{"formula": "NbMnPb2Si2", "sg": "C2/m", "xc": "DFT (PBEsol)", "lattice constant a [Å]": 8.963, "cell length b [Å]": 3.563, "c lattice constant [Å]": 7.485, "volumetric mass density [g/cm^3]": 9.023, "mean distance to the closest neighbouring atom [Å]": 2.698, "lattice angle β of the conventional cell [deg]": 107.8}
{"formula": "tetragonal HgMgI4", "sg": "P-4m2, #115", "xc": "PBE+D3(BJ)", "lattice constant a [Å]": 4.355, "c lattice constant [Å]": 12.61, "volumetric mass density [g/cm^3]": 5.087, "mean distance to the closest neighbouring atom [Å]": 2.789, "minimum first-shell distance around I [Å]": 2.745, "first-shell I bond distance (max.) [Å]": 2.833}
{"formula": "orthorhombic SiO2", "sg": "Ima2, #46", "case": "ε_biax = +1.5% in the (001) plane", "xc": "DFT (PBEsol)", "remark": "doubtful", "lattice constant a [Å]": 10.14, "cell length b [Å]": 8.645, "c lattice constant [Å]": 5.127}
{"formula": "monoclinic SnSi2O6", "sg": "C2, #5", "case": "uniaxially strained by -1% along [001]", "xc": "DFT (PBEsol)", "lattice constant a [Å]": 9.253, "cell length b [Å]": 4.867, "c lattice constant [Å]": 5.630, "volumetric mass density [g/cm^3]": 3.549, "mean distance to the closest neighbouring atom [Å]": 1.662, "minimum first-shell distance around Si [Å]": 1.622}